First-principles data

## a single Ta adatom at a close-packed step of fcc Co(100)
transition-state theory on r²SCAN+rVV10 with RPBE's prefactor results
remark: this method missed its lab check on barriers; the adatom is metastable, as it's lower once it enters or rearranges the surface
rate constant k(25 °C) per path for descent of the step by hopping: 2e-08 s⁻¹
rate constant k(100 °C) per path for descent of the step by hopping: 0.00021 s⁻¹
rate constant k(250 °C) per path for descent of the step by hopping: 7.6 s⁻¹
rate constant k(400 °C) per path for descent of the step by hopping: 2600 s⁻¹

## a single Ti adatom at a B step (with a triangular microfacet) of Ag(111)
transition-state theory on PBEsol with r²SCAN+rVV10's prefactor results
remark: the same calculation in r2SCAN+rVV10 missed its lab check on barriers; the adatom is metastable, as it's lower once it enters or rearranges the surface
rate constant k(25 °C) per path for descent of the step by hopping: 2.0 s⁻¹
rate constant k(100 °C) per path for descent of the step by hopping: 520 s⁻¹
rate constant k(250 °C) per path for descent of the step by hopping: 290000 s⁻¹
rate constant k(400 °C) per path for descent of the step by hopping: 9.6e+06 s⁻¹

## individual Rh adatom at the Al(111) B-step with triangular microfacets
transition-state theory on r²SCAN+rVV10 results
remark: this method missed its lab check on barriers; the adatom is metastable, as it's lower once it enters or rearranges the surface
rate constant k(25 °C) per path for descent of the step by hopping: 170 s⁻¹
rate constant k(100 °C) per path for descent of the step by hopping: 19000 s⁻¹
rate constant k(250 °C) per path for descent of the step by hopping: 4.3e+06 s⁻¹
rate constant k(400 °C) per path for descent of the step by hopping: 8.5e+07 s⁻¹

## a single Zr adatom at an A step (with a square microfacet) of Cu(111)
transition-state theory on PBEsol with r²SCAN+rVV10's prefactor results
remark: the same calculation in r2SCAN+rVV10 missed its lab check on barriers; the adatom is metastable, as it's lower once it enters or rearranges the surface
rate constant k(25 °C) per path for descent of the step by hopping: 4.9e-10 s⁻¹
rate constant k(100 °C) per path for descent of the step by hopping: 1e-05 s⁻¹
rate constant k(250 °C) per path for descent of the step by hopping: 0.89 s⁻¹
rate constant k(400 °C) per path for descent of the step by hopping: 480 s⁻¹

## isolated Pd adatom at the A-type step (square microfacet) of Rh(111)
transition-state theory on r²SCAN+rVV10 with PBEsol's prefactor results
remark: this method missed its lab check on barriers; the slab's magnetism may be an artefact
rate constant k(25 °C) per path for descent of the step by hopping: 260 s⁻¹
rate constant k(100 °C) per path for descent of the step by hopping: 24000 s⁻¹
rate constant k(250 °C) per path for descent of the step by hopping: 4.3e+06 s⁻¹
rate constant k(400 °C) per path for descent of the step by hopping: 7.6e+07 s⁻¹

## single Pd adatom at a close-packed step of Mo(110)
transition-state theory on RPBE with r²SCAN+rVV10's prefactor results
remark: the same calculation in r2SCAN+rVV10 missed its lab check on barriers
rate constant k(25 °C) per path for descent of the step by hopping: 15 s⁻¹
rate constant k(100 °C) per path for descent of the step by hopping: 2400 s⁻¹
rate constant k(250 °C) per path for descent of the step by hopping: 800000 s⁻¹
rate constant k(400 °C) per path for descent of the step by hopping: 2e+07 s⁻¹

## isolated In adatom at the A-type step (square microfacet) of Ni(111)
transition-state theory on r²SCAN+rVV10 with RPBE's prefactor results
remark: this method missed its lab check on barriers
rate constant k(25 °C) per path for descent of the step by hopping: 2.6e+07 s⁻¹
rate constant k(100 °C) per path for descent of the step by hopping: 2e+08 s⁻¹
rate constant k(250 °C) per path for descent of the step by hopping: 2e+09 s⁻¹
rate constant k(400 °C) per path for descent of the step by hopping: 7e+09 s⁻¹

## a single Mn adatom at a B step (with a triangular microfacet) of Pt(111)
transition-state theory on RPBE with PBEsol's prefactor results
remark: the same calculation in r2SCAN+rVV10 missed its lab check on barriers
rate constant k(25 °C) per path for descent of the step by hopping: 130000 s⁻¹
rate constant k(100 °C) per path for descent of the step by hopping: 3.9e+06 s⁻¹
rate constant k(250 °C) per path for descent of the step by hopping: 1.8e+08 s⁻¹
rate constant k(400 °C) per path for descent of the step by hopping: 1.5e+09 s⁻¹